{"formula": "Lu2ZnSe4", "sg": "Fd-3m", "case": "(311) surface", "xc": "DFT-r2SCAN", "surface energy [J/m2]": 0.7}
{"formula": "HgZrO3", "sg": "R-3c, #167", "case": "neutral vacant O site, μ_O at the O-rich limit", "xc": "DFT-r2SCAN", "defect formation energy [eV]": 2.9}
{"formula": "In2SbAs", "sg": "P212121, #19", "xc": "r²SCAN+rVV10", "bulk modulus [GPa]": 46}
{"formula": "Li7Be4Mo9Si14N36", "sg": "Cm, #8", "xc": "r²SCAN+rVV10", "energy of formation [eV/atom]": -1.2}
{"formula": "Ni3V2O8 (nickel orthovanadate)", "sg": "Cmce, #64", "case": "neutral vacant O site", "xc": "r²SCAN+U", "change of the net moment by a vacancy [μB]": 0.00}
{"formula": "Sn3O2F2", "sg": "Fdd2, #43", "xc": "r²SCAN+rVV10", "energy of formation [eV/atom]": -1.8}
{"formula": "Nb3Se7", "sg": "P63/m, #176", "case": "(0001) surface", "xc": "vdW-DF-cx", "work function [eV]": 5.4}
{"formula": "Cs7SbTe2", "sg": "Immm, #71", "case": "(101) surface", "xc": "r²SCAN+rVV10", "semilocal electron affinity [eV]": 1.03, "semilocal ionisation energy [eV]": 1.67}